First-principles data

r²SCAN run on YNb4S8 in P63/mmc finished: volumetric mass density = 4.43 g cm⁻³, formation energy ΔEcp relative to the most competing phases = -14 meV/atom, cohesive energy per atom = 5.67 eV/atom, Fermi-level density of states = 0.31 per eV per atom
r2SCAN+rVV10 run on SrMnGe in P4/nmm finished: volumetric mass density = 4.44 g cm⁻³, cohesive energy per atom = 3.34 eV/atom, Fermi-level density of states = 0.704 per eV per atom
r²SCAN run on BaPaW2N6 in P4/mmm finished: volumetric mass density = 8.92 g cm⁻³, formation energy ΔEcp relative to the most competing phases = -60 meV/atom, cohesive energy per atom = 6.44 eV/atom, Fermi-level density of states = 0.29 per eV per atom
r²SCAN run on NaTi3N4 in R-3m finished: volumetric mass density = 4.48 g cm⁻³, formation energy ΔEcp relative to the most competing phases = 11 meV/atom, cohesive energy per atom = 5.88 eV/atom, Fermi-level density of states = 0.28 per eV per atom
r²SCAN run on Sr4ON in P2/m finished: volumetric mass density = 3.74 g cm⁻³, formation energy ΔEcp relative to the most competing phases = 59 meV/atom, cohesive energy per atom = 3.74 eV/atom, Fermi-level density of states = 0.37 per eV per atom
r²SCAN run on CdGe(SO4)2 in C2/m finished: volumetric mass density = 3.90 g cm⁻³, formation energy ΔEcp relative to the most competing phases = 116 meV/atom, cohesive energy per atom = 4.18 eV/atom
r2SCAN+D4 run on W4SbAs2Se8 in P-1 finished: volumetric mass density = 7.82 g cm⁻³, formation energy ΔEcp relative to the most competing phases = 18 meV/atom
r²SCAN run on Na3LaH2O2 in Pmma finished: volumetric mass density = 3.35 g cm⁻³, formation energy ΔEcp relative to the most competing phases = 40 meV/atom, cohesive energy per atom = 3.74 eV/atom